Simulation summary

HSE06 run on VRh₃ (Pm-3m) (remark: not checked against measurements; this method has a lower state, which isn't used) finished: product ρλ of resistivity and mean free path (constant mean free path) = 10.2 ×10⁻¹⁶ Ω m²
LAK run on B2 nickel monoaluminide (remark: not checked against measurements) finished: product ρλ of resistivity and mean free path (constant mean free path) = 7.30 ×10⁻¹⁶ Ω m²
PBEsol run on ordered ZrSb₀.₅P₀.₅ (P6₃/mmc), r2SCAN-relaxed structure finished: product ρλ of resistivity and mean free path (constant mean free path, along a) = 36.3 ×10⁻¹⁶ Ω m², product ρλ of resistivity and mean free path (constant mean free path, along c) = 46.8 ×10⁻¹⁶ Ω m², product ρλ of resistivity and mean free path (constant mean free path, from the conductivity's mean over directions) = 39.2 ×10⁻¹⁶ Ω m²
HSE06 run on LaIr₂Si₂ (I4/mmm), r2SCAN-relaxed structure finished: product ρλ of resistivity and mean free path (constant mean free path, along a) = 27.2 ×10⁻¹⁶ Ω m², product ρλ of resistivity and mean free path (constant mean free path, along c) = 11.5 ×10⁻¹⁶ Ω m², product ρλ of resistivity and mean free path (constant mean free path, from the conductivity's mean over directions) = 18.7 ×10⁻¹⁶ Ω m²